Computed values

1. SiBrCH3 adsorbed on Si-terminated tetragonal WSi2(112): rev-vdW-DF2 shortest bond from adsorbate Si to surface Si 2.28 Å, shortest bond from adsorbate Si to surface W 2.58 Å, C-H bond length within the adsorbate 1.10 Å, C-Si bond length within the adsorbate 1.88 Å, Si-Br bond length within the adsorbate 2.29 Å
2. SiClI3/CoSi(100) with mixed Co/Si termination: rev-vdW-DF2 (remark: an adsorbate has partly split) shortest bond from adsorbate Si to surface Si 2.54 Å, shortest bond from adsorbate I to surface Co 2.52 Å, Cl-Si bond length within the adsorbate 2.10 Å, longest Si-I bond length within the adsorbate 2.95 Å
3. Si-terminated TiSi(210) slab with SiI3CH3 adsorbed (bulk axes b < c < a): rev-vdW-DF2 (remark: an adsorbate has partly split; some starts fell apart, so it may be short-lived) shortest bond from adsorbate Si to surface Si 2.44 Å, shortest bond from adsorbate I to surface Ti 2.86 Å, shortest bond from adsorbate I to surface Si 3.13 Å, C-H bond length within the adsorbate 1.10 Å, C-Si bond length within the adsorbate 1.90 Å, longest Si-I bond length within the adsorbate 2.97 Å
4. SiClF2 adsorbed on Si-terminated ZrSi2(021) (axes c < a < b): rev-vdW-DF2 shortest bond from adsorbate Si to surface Si 2.30 Å, shortest bond from adsorbate Cl to surface Zr 2.98 Å, F-Si bond length within the adsorbate 1.60 Å, Si-Cl bond length within the adsorbate 2.10 Å
5. SiH2Cl on the Si-terminated tetragonal MoSi2(112) surface at an initial O coverage of 12.1 atoms/nm², 1.24 nm² cell: rev-vdW-DF2 (remark: the surface itself rearranges; the layer has a lower arrangement that the search missed; may include a further rebuilding of the surface) shortest bond from adsorbate Si to surface Si 2.38 Å, shortest bond from adsorbate Cl to surface Si 2.63 Å, Si-H bond length within the adsorbate 1.49 Å, Si-Cl bond length within the adsorbate 2.14 Å
6. SiH2I/NiSi(111) with mixed Ni/Si termination: rev-vdW-DF2 shortest bond from adsorbate Si to surface Si 2.35 Å, Si-H bond length within the adsorbate 1.49 Å, Si-I bond length within the adsorbate 2.50 Å
7. cyclo[CH(Si)CHCHCHCH]* on Si/Ti-terminated Ti5Si3(0001): rev-vdW-DF2 (remark: the program warned about an electronic state; some starts fell apart, so it may be short-lived) shortest bond from adsorbate Si to surface Si 2.33 Å, shortest bond from adsorbate Si to surface Ti 2.63 Å, shortest bond from adsorbate C to surface Ti 2.15 Å, shortest bond from adsorbate H to surface Ti 2.12 Å, Si-C bond length within the adsorbate 2.07 Å, longest C-C bond length within the adsorbate 1.50 Å
8. SiHCH3 adsorbed on Si-terminated C49-TiSi2(021) (axes a < c < b): rev-vdW-DF2 shortest bond from adsorbate Si to surface Si 2.28 Å, shortest bond from adsorbate Si to surface Ti 2.74 Å, shortest bond from adsorbate H to surface Ti 1.91 Å, C-H bond length within the adsorbate 1.10 Å, C-Si bond length within the adsorbate 1.88 Å, Si-H bond length within the adsorbate 1.63 Å
9. SiClCH3/Mo3Si(110) (Si-terminated): rev-vdW-DF2 shortest bond from adsorbate Si to surface Si 2.36 Å, shortest bond from adsorbate Si to surface Mo 2.46 Å, shortest bond from adsorbate Cl to surface Mo 2.69 Å, C-H bond length within the adsorbate 1.10 Å, C-Si bond length within the adsorbate 1.88 Å, Si-Cl bond length within the adsorbate 2.23 Å
10. SiBrCH3/TaSi2(10-12) (Si-terminated): rev-vdW-DF2 shortest bond from adsorbate Si to surface Si 2.37 Å, shortest bond from adsorbate Si to surface Ta 2.60 Å, C-H bond length within the adsorbate 1.10 Å, C-Si bond length within the adsorbate 1.88 Å, Si-Br bond length within the adsorbate 2.28 Å
11. SiBrCl/NbSi2(10-12) (Si-terminated): rev-vdW-DF2 shortest bond from adsorbate Si to surface Si 2.42 Å, shortest bond from adsorbate Si to surface Nb 2.51 Å, shortest bond from adsorbate Br to surface Nb 2.89 Å, Cl-Si bond length within the adsorbate 2.08 Å, Si-Br bond length within the adsorbate 2.38 Å
12. SiHF2/NiSi2(111) (Si-terminated): rev-vdW-DF2 shortest bond from adsorbate Si to surface Si 2.34 Å, F-Si bond length within the adsorbate 1.61 Å, Si-H bond length within the adsorbate 1.49 Å